Computed values

formula  space group  case  theory  result
Hf(CN2)2  P42/mnm  compare: mixture  GGA-PBEsol  volume in PBEsol 17.02 Å³ per atom; formation energy in PBEsol -0.517 eV per atom
orthorhombic LuMg2  #63  compare: structure  GGA-PBEsol  volume in PBEsol 24.08 Å³ per atom; formation energy in PBEsol -0.015 eV per atom; largest moment on an atom in PBEsol 0.00 μB
tetragonal Sc16Ge11Te  #81  compare: mixture  GGA-PBEsol  volume in PBEsol 19.72 Å³ per atom; formation energy in PBEsol -0.903 eV per atom; largest moment on an atom in PBEsol 0.00 μB
MnSiAs2O6  P-1  compare: mixture  GGA-PBEsol  volume in PBEsol 15.28 Å³ per atom; formation energy in PBEsol -1.731 eV per atom; largest moment on an atom in PBEsol 3.77 μB
Ti2Ni-type Hf2Co  -  compare: mixture  GGA-PBEsol  volume in PBEsol 17.43 Å³ per atom; formation energy in PBEsol -0.285 eV per atom
triclinic InSnI4  #1  compare: mixture  GGA-PBEsol  volume in PBEsol 43.83 Å³ per atom; formation energy in PBEsol -0.430 eV per atom
tetragonal Sr7PtSn8O24  #99  compare: mixture  GGA-PBEsol  volume in PBEsol 13.39 Å³ per atom; formation energy in PBEsol -2.123 eV per atom
cubic CaYNi4  #216  compare: mixture  GGA-PBEsol  volume in PBEsol 14.67 Å³ per atom; formation energy in PBEsol -0.311 eV per atom; largest moment on an atom in PBEsol 0.00 μB